Computed values

[r²SCAN0] BeO (P42/mnm), +3% biaxial strain in the (110) plane: computed band gap Eg = 9.81 eV; vs observed: unstrained BeO (P63mc): band gap = 10.59 eV (ground-state structure, not zinc-blende)